Within optB88-vdW//r2SCAN+rVV10, the reaction O-H* + Hf(MeCp)2Me2 → O-Hf(MeCp)Me2* + MeCpH (Hf(MeCp)2Me2 = dimethylbis(methylcyclopentadienyl)hafnium) at a full inhibitor layer of acetylacetone (enol) (bound by Hacac + OH* → C5H7O2* + H2O; 3.3 per nm²), less one molecule per cell, on amorphous HfO2 surface bearing 6.7 OH groups per nm² (1.19 nm² cell) (remark: not checked against measurements; from a constrained structure, not a true saddle; one patch of a glass that a learned potential made) is found to have an E_TS relative to the separated reactants of 2.97 eV, an activation barrier from the adsorbed state of 3.91 eV and a change in transition-state energy due to the inhibitor (inhibited − uninhibited, most favorable site on each) of 3.18 eV.